Crystal	Case	Theory	Remark	Result
OH/H-terminated Si(100)-(2×1) (one of each per dimer, all OH on the same side of the dimer row)	band of the antisymmetric Mo-O stretch of O bonded to Mo (one mode per cell) at the reacting site before the step O-H* + O-MoO2Cl* → (O)2MoO2* + HCl (earlier: MoO2Cl2 binds at O-H and loses Cl as HCl), 1.2 nm² cell	r2SCAN+rVV10	-	average interatomic distance in the bonds that stretch 1.699 Å; Cartesian interatomic force constant along the bond 46.4 eV/Å²
hydroxylated (0001) surface of wurtzite ZnO with 5.6 bridging OH groups per nm²	band of the Zn-O stretch of OH bonded to Mo and Zn (one mode per cell) at the reacting site after the step O-H* + MoO2Cl2 → O-MoO2Cl* + HCl, 1.1 nm² cell	r2SCAN+rVV10	the slab has an unscreened polarization field; the product may have lower forms	average interatomic distance in the bonds that stretch 2.075 Å; Cartesian interatomic force constant along the bond 2.5 eV/Å²
uncovered (0001) face of ruthenium	band of the antisymmetric Ti-Cl stretch of Cl bonded to Ru and Ti (one mode per cell) at the reacting site after the step TiCl4 → TiCl3* + Cl*, 1.0 nm² cell	r2SCAN+rVV10	the product may have lower forms	average interatomic distance in the bonds that stretch 2.329 Å; Cartesian interatomic force constant along the bond 7.2 eV/Å²
hydroxylated α-cristobalite SiO2(101) (single silanols, 4.9 OH/nm²)	band of the O-H stretch of weakly hydrogen-bonded OH bonded to Si (the lower in wavenumber of 2 such; 3 modes per cell) at the reacting site before the step O-H* + Hf(OiPr)4 → O-Hf(OiPr)3* + iPrOH, 1.6 nm² cell	DFT (PBEsol)	-	average interatomic distance in the bonds that stretch 0.985 Å
TiN(111), with a full layer of O in the places of the next N, and H on one O in three	band of the antisymmetric Si-C stretch of CH3 bonded to Si (mixed with the rock of CH3 bonded to Si; 2 modes per cell) at the reacting site after the step O-H* + SiMe3(NMe2) → O-SiMe3* + HNMe2, 0.9 nm² cell	DFT (PBEsol)	an idealized termination; the product may have lower forms	average interatomic distance in the bonds that stretch 1.865 Å
hydroxylated monoclinic HfO2(-111), with 2.3 terminal OH and 2.3 bridging OH per nm²	band of the Hf-O stretch of OH bonded to Hf (mixed with the torsion of OH bonded to Hf; one mode per cell) at the reacting site before the step O-H* + GaEt3 → O-GaEt2* + C2H6, 1.3 nm² cell	rev-vdW-DF2	-	average interatomic distance in the bonds that stretch 2.050 Å
clean (-111) facet of m-ZrO2	band of the Zr-O stretch of O bonded to Mo and Zr (mixed with the Mo-O stretch of O bonded to Mo and three Zr; Mo-Cl stretch of Cl bonded to Mo; one mode per cell) at the reacting site after the step MoO2Cl2 → MoO2Cl* + Cl*, 1.3 nm² cell	rev-vdW-DF2	the product may have lower forms	average interatomic distance in the bonds that stretch 2.327 Å
Mo(110), with half a layer of O in threefold hollows (2×1)	band of the symmetric Mo-O stretch of O bonded to three Mo (8 modes per cell), 1.1 nm² cell	rev-vdW-DF2	-	average interatomic distance in the bonds that stretch 2.053 Å
(0001)-oriented β-Si3N4 with 6.0 NH2 and 6.0 NH surface species per nm²	band of the N-H stretch of weakly hydrogen-bonded NH bonded to two Si (one mode per cell) at the reacting site after the step Ru(chd)(CO)3 → Ru(chd)(CO)2* + CO (chd = 1,3-cyclohexadiene), 1.5 nm² cell	DFT (PBEsol)	the product may have lower forms	average interatomic distance in the bonds that stretch 1.030 Å
fluorinated MgO(111), with 13.1 bridging F per nm²	band of the antisymmetric Mg-F stretch of F bonded to three Mg (mixed with the Mg-F stretch of F bonded to three Mg; motion of the slab's own bonds; 15 modes per cell), 0.9 nm² cell	rev-vdW-DF2	-	average interatomic distance in the bonds that stretch 1.972 Å
(0001)-oriented α-Al2O3 with a hydroxylated surface (15.3 bridging OH sites/nm²)	band of the Al-O stretch of OH bonded to two Al and Hf (mixed with the Hf-O stretch of OH bonded to Hf; one mode per cell) at the reacting site after the step O-HfCl3* + H2O → O-HfCl2(OH)* + HCl (earlier: HfCl4 binds at O-H and loses Cl as HCl), 1.4 nm² cell	DFT (PBEsol)	the product may have lower forms	average interatomic distance in the bonds that stretch 1.864 Å
amorphous InGaZnO4 with 6.9 OH per nm²	band of the Ga-O stretch of OH bonded to Ga (the lower in wavenumber of 2 such; one mode per cell) at the reacting site after the step O-H* + AlMe3 → O-AlMe2* + CH4, 1.2 nm² cell	r2SCAN+rVV10	one small patch, and a learned potential made the glass; the product may have lower forms	average interatomic distance in the bonds that stretch 1.825 Å; Cartesian interatomic force constant along the bond 16.1 eV/Å²
uncovered (110) face of tungsten	band of the W-O stretch of O bonded to Mo and three W (mixed with the Mo-O stretch of O bonded to Mo and three W; the 2nd highest in wavenumber of 3 such; 2 modes per cell) at the reacting site after the step MoO2Cl* → MoO2* + Cl* (earlier: MoO2Cl2 dissociates at its bond to Cl), 1.1 nm² cell	rev-vdW-DF2	other bonds also changed, which the equation doesn't show; the product may have lower forms	average interatomic distance in the bonds that stretch 2.148 Å
4H-SiC(0001) with one Si–OH bond at every outermost Si atom	band of the O-H stretch of weakly hydrogen-bonded OH bonded to Mo and Si (2 modes per cell) at the reacting site after the step O-H* + MoO2Cl2 → O-MoO2Cl* + HCl, 1.0 nm² cell	rev-vdW-DF2	an idealized termination; the product may have lower forms	average interatomic distance in the bonds that stretch 0.988 Å
(10-10) surface of AlN with one OH group bonded to each outermost aluminum and one hydrogen atom to each outermost nitrogen	band of the Si-O stretch of O bonded to Al and Si (mixed with the Al-O stretch of O bonded to Al and Si; one mode per cell) at the reacting site after the step O-H* + SiMe3(NMe2) → O-SiMe3* + HNMe2, 0.9 nm² cell	rev-vdW-DF2	the product may have lower forms	average interatomic distance in the bonds that stretch 1.658 Å
uncovered (111) face of aluminum	band of the Al-Cl stretch of Cl bonded to Al and Mo (mixed with the Mo-Cl stretch of Cl bonded to Mo; one mode per cell) at the reacting site after the step MoO2Cl2 → MoO2Cl* + Cl*, 1.1 nm² cell	DFT (PBEsol)	the product may have lower forms	average interatomic distance in the bonds that stretch 2.234 Å
hydroxylated hexagonal La2O3(0001), with 10.0 OH per nm²	band of the O-H stretch of weakly hydrogen-bonded OH bonded to three La (the lower in wavenumber of 2 such; one mode per cell), 1.2 nm² cell	rev-vdW-DF2	one of several forms of this termination	average interatomic distance in the bonds that stretch 0.977 Å
Si0.5Ge0.5(100) dimer row with OH on Si and H on Ge in every dimer, alternating side to side	band of the Si-O stretch of OH bonded to Si (mixed with the bend of OH bonded to Si; motion of the slab's own bonds; the higher in wavenumber of 2 such; 2 modes per cell) at the reacting site before the step O-H* + MoO2Cl2 → O-MoO2Cl* + HCl, 1.2 nm² cell	DFT (PBEsol)	one random arrangement of the alloy	average interatomic distance in the bonds that stretch 1.670 Å
(110) surface of GaAs with one OH group bonded to each outermost gallium and one hydrogen atom to each outermost arsenic	band of the antisymmetric C-H stretch of CH3 bonded to Si (6 modes per cell) at the reacting site after the step O-H* + SiMe3(NMe2) → O-SiMe3* + HNMe2, 1.4 nm² cell	DFT (PBEsol)	the product may have lower forms	average interatomic distance in the bonds that stretch 1.104 Å
θ-TaN(0001), with a full layer of NH in the places of the next N	band of the symmetric Ta-N stretch of NH bonded to three Ta (mixed with the skeletal bend at NH bonded to three Ta; 11 modes per cell), 0.9 nm² cell	DFT (PBEsol)	an idealized termination	average interatomic distance in the bonds that stretch 2.093 Å